First-principles data

According to r2SCAN meta-GGA, monoclinic Ti₅Se₈ (titanium selenide) [C2/m, monoclinic] has a log-log slope of magnetic moment versus volume of 4.21 and a K of 59.7 GPa.

At the r2SCAN+rVV10 level, Sr2TeS [P63/mmc] shows a volume of 32 Å³/atom.

At the r2SCAN+U+rVV10 level, monoclinic TlSrMnCl₅ (thallium strontium manganese chloride) [C2/c, monoclinic] shows an electron DOS mass m_de of 3.6 m0, a 300 K effective density of conduction-band states N_C of 1.7e+20 cm⁻³, a CB1–CB2 separation within the CBM spin channel of 0.13 eV, a hole effective mass m_p* of 5.5 m0, a hole density-of-states effective mass of 8.7 m0 and an effective density of states in the valence band at 300 K of 6.4e+20 cm⁻³.

According to r2SCAN meta-GGA, orthorhombic SmIrGe₂ (samarium iridium germanide) [Immm, orthorhombic] has a modulus of rigidity of 63.7 GPa, a Young's modulus of elasticity of 164 GPa, a Poisson's coefficient ν of 0.29, a theoretical density of 10.4 g/cm3, a K of 130 GPa and a universal elastic anisotropy (A_U) of 0.35.